Simulation summary

With PBEsol ΔSCF on r2SCAN+rVV10 geometries, we obtain for a C atom (bonded to H and 2 C; one of 5 alike) of intact adsorbed SiPh(OMe)3 on hydroxylated m-HfO2(-111) slab with 2.3 singly coordinated and 2.3 bridge-bonded OH groups per nm² of surface (adsorbate coverage of 0.76 per nm²) (remark: not checked against measurements) a core-level C 1s binding-energy shift (relative to C bonded to H and 2 C in gaseous SiPh(OMe)3, a mean over 5 such atoms) of -0.79 eV.